Simulation summary

crystal; symmetry; case; theory; remark; result
Ge2As2Te5; P-3m1, #164; point defect Bi(As), 1 out of 8; r2SCAN+rVV10; -; "lattice constant a 4.139 Å; lattice constant c 16.99 Å; mean distance from the doped site to its 6 nearest neighbours 3.090 Å; change in volume per atom 1.926 %"
RuInO4; P2/c; (010) surface, 11.4 Å film; PBEsol; "not the ground state; doubtful"; surface energy 0.99 J/m²
vanadium germanide V7Ge; Pm-3, #200; point defect Si(Ge), 1 out of 4; MS-PBEl; -; density of states within about 0.4 eV of the Fermi level 1.021 states/eV per atom
PtSeTe; P3m1, #156; neutral point defect V(Se) (site 2 of 4), 36-atom host supercell, chemical potentials taken from the elemental phases; r2SCAN+SOC; doubtful: it includes the strain energy of another functional's geometry; formation energy 1.66 eV
SrScPd2Al; I-4m2; Sn substituting for Al, 1 in 5; PBEsol; -; density of states within about 0.4 eV of the Fermi level 0.709 states/eV per atom
ordered Hf0.8Zr0.2S0.8Se1.2; -; point defect Sb(Se) (site 4 of 6) in a sheet, 8.33% Sb-doped; vdW-DF-cx; -; work function 5.52 eV
rhombohedral KO3I(11-20) surface; -; thickness t = 9.2 Å; HSE06@PBE; -; ionization potential 6.94 eV
intermetallic RuRh2Ga3(10-10) surface; P-3m1, #164; thickness t = 11.0 Å; HSE06; doubtful: it includes the strain energy of another functional's geometry; surface energy 2.17 J/m²
intermetallic La3RhNi2Sn3; P-62m, #189; -; PBEsol; -; formation energy -0.74 eV per atom
ordered ZnSi0.5Ge0.5P1.5Sb0.5; P1, #1; -; PBEsol; -; calculated band gap 0.72 eV
ZrPt6Zn5; C2/m; neutral Zn vacancy (site 2 of 3), 36-atom cell; r²SCAN; -; "mean outward shift of the defect site's first shell of neighbours -0.028 Å; largest shift of a host atom 0.170 Å"
tantalum niobium aluminum boride TaNb2AlB8; P6/mmm, #191; point defect W(Ta), 1 out of 4; AM05; doubtful: it includes the strain energy of another functional's geometry; substitution energy 1.69 eV
cesium gold bromide Cs4AuBr3; Cmmm, #65; -; HSE06; -; volume 50.2 Å³ per atom
Ag4Zn2TiGeSe8; C2, #5; -; PET-MAD-S 1.6 (machine-learned potential); -; bulk modulus 52 GPa
hafnium cobalt silicide Hf2CoSi2; C2/m, #12; -; r²SCAN; -; "lattice constant a 9.766 Å; lattice constant b 3.845 Å; lattice constant c 9.317 Å; density 10.21 g/cm³; mean distance to the nearest neighbour 2.438 Å; β of the conventional cell 118.6 °"
intermetallic TaW4; I4/m, #87; neutral point defect V(Ta), 25-atom supercell, Ta-rich conditions; SevenNet-l3i5 (machine-learned potential); -; formation energy 3.72 eV
barium zinc titanium selenide BaZnTiSe4; P4/nbm, #125; (101) surface, thickness t = 9.6 Å; PBEsol; -; calculated smallest direct gap 1.430 eV
ZrPtSSe3; Pm, #6; nanosheet, thickness of 3 layers; r2SCAN+D3(BJ)-ATM; doubtful; electron affinity 4.84 eV
Zn2GeSiAs4; I-42m; Al substituting for Si, 1 in 4; HSE06; -; "calculated widest gap near the Fermi level 0.470 eV; calculated gap between filled and empty levels 0.000 eV"
silver cadmium gallium selenide AgCd2GaSe4; I-42m, #121; (100) surface, thickness t = 6.0 Å; HSE06; -; ionization potential 6.32 eV
intermetallic Ti3Cu4; I4/mmm, #139; point defect W(Ti) (10-fold site), 1 out of 15; PBEsol; -; substitution energy 1.51 eV
lanthanum palladium aluminum silicide La2Pd3AlSi4; P-4m2, #115; -; MN15-L; -; density of states within about 0.4 eV of the Fermi level 0.325 states/eV per atom
Ti2ZnSb3; P-4m2; Au substituting for Zn, 1 in 4; PBEsol; -; substitution energy 0.05 eV
ScHfZr6; Amm2; neutral Hf vacancy, 32-atom cell; r²SCAN; -; density of states within about 0.4 eV of the Fermi level 0.999 states/eV per atom
intermetallic MgScCu2; -; film with its surfaces parallel to the (10-10) planes, about 11 Å thick, orientation given in the ordered crystal's axes, with gold in place of the outermost copper; PBEsol; -; "mean distance to the nearest neighbour 2.571 Å; height between the outermost atoms 10.20 Å; distance from a replaced site to the nearest atom of the rest of the film 2.623 Å"
double perovskite Sr2CoTeO6; -; point defect Fe(Co), 1 out of 4; PBEsol; -; calculated gap between filled and empty levels 0.000 eV
Zr2TiGeO8; C222, #21; neutral point defect V(Zr), 48-atom host supercell, chemical potentials taken from the elemental phases; mBEEF; doubtful: it includes the strain energy of another functional's geometry; formation energy 15.92 eV
intermetallic AgIn6Au5Sn3; P1, #1; point defect Ga(In) (site 1 of 6), 1 out of 12; PBEsol; -; "lattice constant a 4.580 Å; lattice constant b 7.969 Å; lattice constant c 10.36 Å; mean distance from the doped site to its 10 nearest neighbours 3.050 Å; change in volume per atom -0.939 %"
intermetallic Ba2Sr6Ca(110) surface; C2/m, #12; thickness t = 10.8 Å; PET-OMat-S (machine-learned potential); -; surface energy 0.32 J/m²
intermetallic Co3Ni2Cu5; P3m1, #156; -; optB88-vdW; -; "density of states within about 0.4 eV of the Fermi level 0.756 states/eV per atom; spin polarisation near the Fermi level -50.35 %; largest spin moment on one atom 1.631 μB"
In6GaNAs6; Cm, #8; neutral point defect In(As) (site 3 of 6), 42-atom host supercell, chemical potentials taken from the elemental phases; MACE-MPA-0 (machine-learned potential); -; formation energy 1.57 eV
intermetallic Ti2Rh3; -; film with its surfaces parallel to the (001) planes, approximately 8 Å thick, with Co on the outermost Rh sites; r²SCAN; doubtful; calculated band gap 0.00 eV